crystal; space group; system; functional; result
PdNiSi2 (001) surface; P21; t_film = 4.6 Å; r2SCAN; theoretical band-gap energy 0.00 eV
ordered MgSe0.25Te0.75; P-4m2; P_Se center, 1 out of 4; r2SCAN; "theoretical maximum gap around the Fermi energy 1.987 eV; theoretical energy gap between occupied and unoccupied states 0.641 eV"